We ran rev-vdW-DF2 on substitutional Cu at the Rh site 4.3 Å below the Al/Rh-terminated RhAl(110) surface (remark: this method missed its lab check on pure metals) and found that its formation energy of substitutional Cu on the Rh site (referenced to the elemental solids) is 1.98 eV.
When the gas-phase dissociative ionization e⁻ + Hf(OEt)4 → Hf(OEt)3⁺ + OEt + 2 e⁻ is calculated with r²SCAN-D4//ωB97X-D3(BJ) (remark: not checked against measurements; a structure keeps a stray imaginary mode), the thermochemical threshold at 0 K is 10.66 eV.
We ran HSE06 on the N_O defect in a-In-Ga-O (In/Ga = 2/1) (at an O site originally bonded to Ga at 1.85 Å, In at 2.17 Å, In at 2.18 Å, Ga at 2.23 Å) (remark: a learned potential made the glass; not checked against measurements, and a related check on crystals missed; one site in one model) and found that its ΔE for filling V_O with ½N2 (q = 0 → -1, EF = E_CBM, negative if favorable) is 0.23 eV and its ΔE for filling V_O with ½N2 (q = +2 → -1, EF = E_CBM, negative if favorable) is 0.91 eV.
We ran one-shot HSE06 on r²SCAN+rVV10 orbitals and geometries on a free-standing (101) slab of polar orthorhombic (Pca21) HfO2 with 8 cation layers (polar axis c, at -3% biaxial strain, with 1 × (OH⁻ added on the positive face and H⁺ added on the negative face) per 34 Å² cell) (remark: not checked against measurements; sensitive to the arrangement of H; the k-mesh can miss a band edge) and found that its bulk-referenced electron affinity (positive polarization face) is 1.03 eV and its electron affinity χ of the negatively poled surface, referenced to the bulk conduction band minimum is 0.95 eV.
When the elementary step AlH(CH3)2* + TaI5* → AlH(CH3)2I* + TaI4* on Al-terminated Al3Ta(110) is calculated with r²SCAN+rVV10//rev-vdW-DF2 (remark: this method puts whole depositions too far uphill), the energy of reaction with all species adsorbed separately is -0.70 eV.
When the complex formed by a C antisite on the Si site and an O interstitial in 4H-carborundum in P63mc (4H polytype, charge 0, C1 symmetry, local vibrational mode: the 6th highest of 6, in a phonon gap) is calculated with r2SCAN, the E_kin(atom)/E_kin(mode) for one C at 1.70 Å from the defect C is 0.29, the E_kin(atom)/E_kin(mode) for one C at 1.69 Å from the defect C is 0.19, the fractional contribution of the defect's carbon atom to the kinetic energy of the mode is 0.09, the E_kin(atom)/E_kin(mode) for one C at 1.64 Å from the defect C is 0.04, the kinetic energy distribution (KED) fraction for one carbon atom 1.41 Å from the defect's oxygen is 0.02 and the kinetic energy distribution (KED) fraction for one silicon atom 1.61 Å from the defect's oxygen is 0.02.
When an ordered monolayer of the thiol C11H24OS (R-SH → RS* + ½ H2, R = 11-hydroxyundecyl) on (100) face of bare copper (5.26 molecules per nm², 2 per cell) is calculated with rev-vdW-DF2 (remark: this kind of calculation missed its lab check; without the metal adatoms that real thiolates bind), the SAM thickness (uncoated surface's top atom to molecules' top atom, H atoms excluded) is 15.5 Å.
When the breaking of the Si-O bond in Si(OH)3-OH with NH2O⁻ as the aqueous etching species (3 further explicit waters, etchant at 1 mol/L, associative path) is calculated with LC-ωPBE-D3(BJ)/SMD//B3LYP-D4 (remark: this method missed its lab check; the change with temperature is unreliable), the log10 of the reaction rate per bond in 1/s from the Eyring equation at 80 °C with 1 M etchant is 1.1.
We ran rev-vdW-DF2 on one substitutional nitrogen atom on the molybdenum sublattice 4.6 Å below the hexagonal MoSi2(10-11) surface terminated by silicon (N relaxes off the site) (remark: this method missed its lab check on pure metals) and found that its E_subst for N replacing Mo, with μ(N) = E(NH3, gas) − (3/2)E(H2, gas) and μ(Mo) = E(solid Mo) per atom is 4.25 eV.
When gaseous MoF3⁺ (triplet, cation of: molybdenum trifluoride) is calculated with PBE0-D3(BJ)//ωB97X-D3(BJ) (remark: the singlet is spin-contaminated, so the true gap is probably about twice this), the electronic energy of the singlet state with respect to the triplet state is 0.32 eV.
We ran LAK on r²SCAN geometries on a hydroxyl's H at interstitial H (charge +1) in a-In–Ga–Zn–O with cation ratio In:Ga:Zn = 3:1:1 (remark: such values missed their lab check, which had only other elements; a learned potential made the glass; some sites include a lasting rearrangement of the glass) and found that its mean magnitude of the ²H quadrupolar coupling constant C_Q over 16 sites is 0.251 MHz, its smallest ²H NMR quadrupolar coupling magnitude C_Q in a set of 16 sites is 0.176 MHz, its ²H nuclear quadrupole coupling constant C_Q (absolute value, maximum over 16 sites) is 0.300 MHz and its 1σ scatter of absolute ²H C_Q values over 16 sites is 0.038 MHz.
We ran transition-state theory on optB88-vdW//r²SCAN+rVV10 on the reaction MoCl5 → MoCl4* + Cl* at a full inhibitor layer of (dimethylamino)trimethylsilane (bound by SiMe3(NMe2) + H* → SiC3H9* + C2H7N; 3.9 per nm²), less one molecule per cell, on amorphous Ta2O5 surface bearing 4.7 OH groups per nm² (1.27 nm² cell, gas at 10 Pa) (remark: not checked against measurements; a higher saddle may lie on the way; a product has no bond to the surface, and might desorb; an unconfirmed saddle; one patch of a glass that a learned potential made; the slab has a lower form; with estimated vibrations) and found that its log10 kr (reverse reaction, kr in s⁻¹) at 400 °C is 3.3.
When gaseous Se(iPr) (name: isopropylselenium) is calculated with binary-encounter-Bethe (BEB) theory on Hartree-Fock orbitals with an ωB97M-V threshold (remark: not checked against measurements), the peak total electron-impact ionisation cross-section is 12.1 Å² and the electron energy at the peak of the ionisation cross section is 68 eV.
We ran r²SCAN-D4//ωB97X-D3(BJ) on the gas-phase dissociative ionization e⁻ + SiH(OMe) → SiH⁺ + OCH3 + 2 e⁻ (remark: not checked against measurements) and found that its thermochemical threshold at 0 K is 12.60 eV.
When the reaction CCN* → CN* + C* on Si-terminated NiSi2(111) is calculated with rev-vdW-DF2 (remark: this method missed its lab check), the activation energy (Ea) relative to the adsorbed reactant state is 2.02 eV.
We ran harmonic transition-state theory on r²SCAN+rVV10//rev-vdW-DF2 on MoH2* + H* → MoH* + H2* on Si-terminated Mo3Si(110) (remark: the same calculation in rev-vdW-DF2 missed its lab check on barriers) and found that its log10 of the site-normalized forward rate constant in s⁻¹ at unit coverages, 200 °C is 10.5, its log10 of the site-normalized forward rate constant in s⁻¹ at unit coverages, 300 °C is 11.1, its log10 of the site-normalized forward rate constant in s⁻¹ at unit coverages, 400 °C is 11.5 and its log10 of the site-normalized backward rate constant in s⁻¹ at unit coverages, 300 °C is 11.2.
We ran ωB97M-V//ωB97X-D3(BJ) on the gas-phase ligand exchange SiHCl3 + SiH3N(CH3)2 → SiCl3N(CH3)2 + SiH4 (remark: not checked against measurements) and found that its ΔrH(298 K) is -33.1 kJ mol⁻¹, its reaction Gibbs free energy (T = 100 °C, p = 1 bar) is -24.4 kJ mol⁻¹, its reaction Gibbs free energy (T = 200 °C, p = 1 bar) is -21.7 kJ mol⁻¹, its reaction Gibbs free energy (T = 300 °C, p = 1 bar) is -18.9 kJ mol⁻¹ and its reaction Gibbs free energy (T = 400 °C, p = 1 bar) is -16.0 kJ mol⁻¹.
We ran r²SCAN+rVV10 on the etch step (*N)2(*NH)TiF + HF(g) + H2O(g) → (*N)2TiF2···*NH2 + H2O(g) (HF adding across the Ti-N back bond (to *NH), with H2O as the proton's relay; Ti in place of the reacting Si atom) on NH2/NH-terminated β-Si3N4(0001) (6.0 NH2/nm², 6.0 NH/nm²) (1.50 nm² cell) (remark: this method missed its lab check on barriers; a lower path may exist) and found that its activation barrier relative to the adsorbed reactants is 0.74 eV, its ETS (relative to separated reactants) is -0.56 eV and its reverse activation barrier with respect to the adsorbed final state is 0.91 eV.
We ran ωB97X-D3(BJ) on gaseous AlCl2(dmae)⁻ (doublet, anion of: dichloro(2-dimethylaminoethoxo)aluminium) (remark: the ion is at best metastable) and found that its zero-point energy correction is 4.027 eV.
We ran HSE06 on r²SCAN geometries on a Ga atom (bonded to 4 O; 3.57 Å from the defect) at an O vacancy (charge 0; the missing O was bonded to 3 Ga; nearest metals Ga at 1.4 Å, Ga at 1.6 Å, Ga at 2.3 Å, Ga at 3.4 Å and Zn at 3.4 Å) in amorphous oxide of Ga and Zn in the atomic ratio 2:1 (remark: such values missed their lab check; a learned potential made the glass) and found that its ⁷¹Ga quadrupolar coupling constant C_Q is -10.8 MHz.
When a K atom occupying a W lattice site in 2H-tungsten(IV) selenide is calculated with HSE06, the highest stable charge state is 0.00 e and the lower limit of the stable charge states is -2 e.
When substrate-free 1L 2H-WS2 with one Co adatom is calculated with r²SCAN+rVV10 with spin–orbit coupling (remark: such values missed their lab check), the trap level Et − Ev (+/0) is 0.65 eV, the trap depth Ec − Et (+/0) is 1.06 eV, the CTL (+1/0) w.r.t. vacuum is -5.08 eV, the trap level Et − Ev (0/-) is 1.58 eV, the trap depth Ec − Et (0/-) is 0.13 eV and the CTL (0/-1) w.r.t. vacuum is -4.14 eV.
We ran PBEsol ΔSCF on HSE06 geometries on an O atom (bonded to 2 Si at 1.62 to 1.64 Å with an angle of 145°; 4.3 Å from the defect's centre; 0.9 Å into the amorphous SiO2 from the interface) at an O vacancy (charge 0; 0.9 Å into the Si from the interface) in a stack of Si(001)–SiO2 interface model 2 (remark: atoms' shifts narrowly missed their lab check; one small model of the interface) and found that its O 1s chemical shift from the average binding energy in the bulk-like region of the amorphous SiO2 in the absence of the defect is -0.48 eV, its oxygen 1s chemical shift excluding final-state screening, referred to the average photoemission line inside the amorphous SiO2 film without the defect is 0.20 eV and its final-state contribution to the O 1s core-level shift relative to the mean line inside defect-free amorphous SiO2 is -0.68 eV.
We ran ωB97X-D3(BJ) on gaseous Sr(OH)2 (name: dihydroxostrontium) and found that its zero-point energy correction is 0.668 eV, its min. harmonic vib. freq. is 68 cm^-1 and its harmonic wavenumber of the highest-frequency mode is 3981 cm^-1.
We ran HSE06-D3(BJ)//r²SCAN+rVV10 on the reaction O-H* + SiMe3(NMe2) → O-SiMe3* + HNMe2 (SiMe3(NMe2) = (dimethylamino)trimethylsilane) on amorphous SiO2 surface bearing 4.1 OH groups per nm² (1.45 nm² cell) (remark: not checked against measurements; one patch of a glass that a learned potential made; the slab has a lower form) and found that its reaction energy from the separated reactants to the adsorbed products is -1.57 eV, its ΔE_rxn (separated reactants → separated products) is -1.00 eV, its reaction energy from the separated reactants to the separated products, with the surface annealed is -1.10 eV and its product desorption energy is 0.58 eV.
When the dissociation of adsorbed CH3C(CH)O into adsorbed CH3C(C)O and H on Ni(111) is calculated with harmonic transition-state theory on rev-vdW-DF2 (remark: this method missed its lab check on barriers), the log10 of the forward rate constant in s⁻¹ at 200 °C is 7.8, the log10 of the forward rate constant in s⁻¹ at 300 °C is 8.7, the log10 of the forward rate constant in s⁻¹ at 400 °C is 9.4 and the log10 of the site-normalized backward rate constant in s⁻¹ at unit coverages, 300 °C is 7.9.
We ran r²SCAN on r²SCAN+rVV10 geometries on an unsupported (101) nanosheet comprising 12 cationic layers of orthorhombic Pbcn-Hf0.5Zr0.5O2 (indexed on a 4.9 × 5.7 × 5.2 Å cell, Hf and Zr in alternate planes, bare) (remark: not checked against measurements) and found that its γ_surf (mean of both faces) is 1.59 J/m2, its energy above the bulk monoclinic (P21/c) polymorph is 446.6 meV per cation, its energy of the parent bulk crystal relative to the bulk monoclinic (P21/c) phase is 107.4 meV per cation and its vacuum-level difference ΔE_vac between the two sides (absolute value) is 0.07 eV.
When rutile TiO2 with 2 In for Ti and 1 W for Ti in 8 formula units (lowest arrangement found, stress-free, space group Imm2) is calculated with PBEsol (remark: not checked against measurements), the theoretical bandgap energy is 2.19 eV.
We ran RPBE on rescaled rev-vdW-DF2 geometries on Ag in place of one Si atom in the top plane of the Ru/Si-terminated CsCl-type RuSi(110) surface (remark: the same calculation in rev-vdW-DF2 missed its lab check on pure metals) and found that its formation energy of substitutional Ag on the Si site (referenced to the elemental solids) is 1.30 eV and its segregation energy relative to the equivalent site 4.2 Å below the surface (negative if this site is favored) is -1.64 eV.
When an isolated pair of neutral Be and Cd atoms (lowest electronic state found, spin-unrestricted) is calculated with scalar-relativistic r²SCAN, the number of spin-up minus spin-down electrons with the atoms 0.9 Å apart is 2, the number of spin-up minus spin-down electrons with the atoms 1 Å apart is 2, the number of spin-up minus spin-down electrons with the atoms 1.1 Å apart is 2, the number of spin-up minus spin-down electrons with the atoms 1.2 Å apart is 2, the number of spin-up minus spin-down electrons with the atoms 1.3 Å apart is 2 and the number of spin-up minus spin-down electrons with the atoms 1.4 Å apart is 2.
We ran r2SCAN on an O atom (bonded to 2 In and 2 Zn at 1.95 to 2.18 Å) in a-In–Ga–Zn–O with cation ratio In:Ga:Zn = 4:2:3 (defect-free, quenched sample 3) (remark: such values missed their lab check; a learned potential made the glass; the sign means little, as η is near 1) and found that its ¹⁷O QCC (C_Q) is -2.54 MHz and its quadrupolar asymmetry is 0.98.
When Sb on Te's site in trigonal Te in P3121 (in the growth that favours it most, with chemical potentials relative to the elements of -0.33 eV for Sb and 0 eV for Te) is calculated with r²SCAN+rVV10 with HSE06 band edges (remark: an unsure finite-size correction; not checked against measurements), the charge-state -1 formation energy (EF at the VB maximum) is 0.78 eV and the formation energy with the Fermi level at midgap is 0.47 eV.